First-principles data

Crystal & Case & Theory & Remark & Base-10 logarithm of the uptake rate on W(110) relative to SiO₂ at 150 °C & Base-10 logarithm of the uptake rate on W(110) relative to SiO₂ at 250 °C & Base-10 logarithm of the uptake rate on W(110) relative to SiO₂ at 350 °C \\
\hline
clean W(110) compared with amorphous SiO₂ with an OH density of 4.1 nm⁻² & initial uptake of (cyclopentadienyl)tris(dimethylamido)hafnium after the inhibitor bis(dimethylamino)dimethylsilane (100 Pa; a full layer wherever it stays), precursor gas at 10 Pa & transition-state theory on optB88-vdW//r2SCAN+rVV10 (no better than guessing on published processes) & r2SCAN+rVV10 missed its lab check on sticking probabilities; first steps on ideal surfaces, not a film's selectivity; one patch of a glass that a learned potential made; the slab has a lower form; this approach missed its lab check on selectivity; uptake on SiO2 is rough; uptake on W(110) is rough & -11.4 & -9.5 & -8.2 \\